{"formula": "Bi2LaZn", "sg": "P4/nmm, No. 129", "xc": "r2SCAN+rVV10", "mean Bader charge (La) [e]": 1.44, "mean Bader charge (Zn) [e]": -0.08, "mean Bader charge (Bi) [e]": -0.68}